Calculated properties

According to PBEsol+DMFT, NiCoFe$_{2}$ in No. 47 has a largest long-lived d-shell local moment in the paramagnetic state of 1.816 Bohr magnetons and a largest equal-time local magnetic moment of any d shell of 2.379 Bohr magnetons.
According to r²SCAN, Mo$_{2}$Nb (001) in No. 139 (19.1 Å thin film) has a surface energy γ of 3.96 J/m².
At the HSE level, tantalum substituting for niobium in Cu$_{3}$Nb$_{2}$Si in No. 194 (1 of 12 replaced) shows a substitution energy of 0.11 eV.
At the r²SCAN level, Cu$_{2}$PdHf$_{2}$ in No. 127 shows an electronic DOS in a window of about ±0.4 eV centered on the Fermi energy of 0.707 states/eV per atom.
According to BEEF-vdW, Al$_{4}$ZnFe$_{3}$ in No. 123 (remark: doubtful) has an electronic DOS in a window of about ±0.4 eV centered on the Fermi energy of 0.877 states/eV per atom, a spin polarization near the Fermi level of 6.85 % and a largest on-site spin moment of 1.553 Bohr magnetons.
According to r²SCAN, the (110) surface of Sc4ZrNi5 in P4/mmm (8.8 Å film) has a WF of 3.53 eV.
According to HSE, Pd$_{2}$WNbSi$_{2}$ (010) in No. 11 (7.4 Å thin film) has an electronic DOS in a window of about ±0.2 eV centered on the Fermi energy of 0.471 states/eV per atom.
According to r²SCAN, a 2D slab of titanium trichloride in No. 15 (2-layer-thick film) has a magnetic moment of 0.25 μB per atom.
At the HSE03 level, a 2D slab of SiAsS in No. 2 (1-layer-thick film) shows a VBM depth below vacuum of 5.94 eV.
According to GGA-PBEsol, neutral antisite gallium on the scandium sublattice (site 1 of 2) in Al$_{2}$Ga$_{3}$Sc$_{3}$N$_{8}$ in No. 81 (pure-element reservoirs, 32-atom supercell) has a defect formation enthalpy ΔH$_{f}$ of 2.10 eV.
According to SevenNet-0 (machine-learned potential), Pd substituting for Ge in FeGe2 in I4/mcm (1 in 16) has a substitution energy of -0.99 eV.
At the GGA-PBEsol level, BiMg$_{2}$N in No. 166 shows an E$_{form}$ of -0.60 eV/atom.